Computed values

PBEsol ΔSCF on HSE06 geometries predicts that an O atom (bonded to 3 Al at 1.81 to 1.88 Å; 4.8 Å into the amorphous Al2O3 from the interface) in a stack of amorphous Al2O3 on amorphous InGaZnO4 (remark: atoms' shifts narrowly missed their lab check; one small model of the interface) has an O 1s binding energy shift relative to the average inside the amorphous Al2O3 of -0.45 eV, an O 1s XPS shift (initial-state part, referenced to the average peak position inside the amorphous Al2O3 film) of -0.39 eV and a ΔBE(O 1s) from final-state screening (vs. a-Al2O3 interior average) of -0.06 eV.